{"formula": "a shorted capacitor of polar (Pca21) Hf0.5Zr0.5O2 (111) between Ru(0001) electrodes", "case": "6 cation planes thick, ordered alloy, hcp Ru strained to fit the film, abrupt single-domain model, polarization counted from cubic fluorite, with 1/2 O added for each outermost cation at its top interface, polarized away from the top interface, at the interface that the polarization points toward", "xc": "r2SCAN+rVV10", "remark": "not checked against measurements", "areal density of contacts between hafnium in the film and ruthenium in the electrode [per nm²]": 13.3, "d_min(Hf_film–Ru_electrode) [angstrom]": 3.02, "average Hf–Ru contact length (Hf in the film, Ru in the electrode) [angstrom]": 3.32}
{"formula": "a shorted capacitor of polar (Pca21) HfO2 (001) between O-ended RuO2(100) electrodes", "case": "8 cation planes thick, rutile RuO2 strained to fit the film, abrupt single-domain model, polarization counted from cubic fluorite, at the interface that the polarization points away from", "xc": "r2SCAN+rVV10", "remark": "not checked against measurements; an electrode reconstructed; the film reconstructed here", "areal density of contacts between hafnium in the film and ruthenium in the electrode [per nm²]": 14.0, "d_min(Hf_film–Ru_electrode) [angstrom]": 2.93, "average Hf–Ru contact length (Hf in the film, Ru in the electrode) [angstrom]": 3.29}